crystal; symmetry; case; functional; remark; computed band gap [eV]; observed
YB4; P4/mbm; -; DFT-r2SCAN; -; 0.00; band gap = 0 eV (tetragonal, a metal, no gap)
V3CP; Pnma, #62; -; DFT-r2SCAN; -; 0.00; -
YFe8Co4; I4/mmm, #139; -; DFT-r2SCAN; -; 0.00; -
Ga3Te4I; C2; -; r2SCAN+rVV10; -; 1.26; -
CsFeSiO4; F-43m, #216; -; DFT-r2SCAN; -; 2.74; -
Mg2Be(CN2)3; Pc, #7; -; DFT-HSE06; -; 4.89; -
BaNb2Co2As4; Imma, #74; -; DFT-r2SCAN; -; 0.00; -
NaFeO2; Fdd2; -; DFT-HSE06; -; 4.24; -
Sb(TeO3)Cl; R32; -; DFT-HSE06; -; 3.88; -
alpha-zirconium; -; -; DFT-r2SCAN; -; 0.00; band gap = 0 eV (hexagonal, a metal, no gap)
double perovskite Sr2TmRuO6; -; -; DFT-r2SCAN; 4f levels left out; 1.05; -
Mg2In2O5; P1, #1; without spin polarization; r2SCAN+U; -; 2.28; -
HfMo3O6; C2/m, #12; -; DFT-r2SCAN; -; 0.00; -
Mn4GeSe2; P-3m1, #164; -; DFT-r2SCAN; -; 0.90; -
beryllium difluoride; P2_1/c, #14; -; r2SCAN0; -; 11.89; -
Mg6RuO8; Fm-3m; -; DFT-HSE06; -; 2.03; -
BaMnO2; Pna2_1, #33; -; DFT-r2SCAN; -; 1.57; -
NbVO4F2; P2_1, #4; -; r2SCAN+rVV10; -; 2.03; -
Ge4TeSe3; R3m; -; r2SCAN+rVV10; -; 0.22; -
La3Hf4N3; P2_1/m, #11; -; DFT-r2SCAN; -; 0.00; -
LaV3SiBi; Pmmn, #59; -; DFT-r2SCAN; -; 0.00; -
CaBe5P4; P2/m, #10; -; DFT-r2SCAN; -; 0.76; -
La3ScAs4; P6_3/mmc, #194; -; r2SCAN+rVV10; -; 0.00; -
CoC4; P-3m1, #164; -; r2SCAN+rVV10; -; 0.00; -
GdLuY2RuBr5; P1; -; DFT-r2SCAN; -; 0.23; -
RhSCl; P63mc; -; DFT-HSE06; -; 2.61; -
Mg2Sc2Te5; P-3m1, #164; -; r2SCAN+rVV10; -; 0.00; -
MgWN2; R3m; -; DFT-HSE06; -; 1.45; -
Zn3Ge2Sb4; P-43m, #215; -; r2SCAN+D4; -; 0.00; -
Li2Ca2NdLuF12; P3, #143; -; r2SCAN0; 4f levels left out; 11.67; -
Cs2ZnGe4S10; I-4, #82; -; DD-RSH-CAM with spin-orbit coupling; -; 5.02; -
MnThN3; Pm-3m, #221; -; DFT-r2SCAN; -; 0.00; -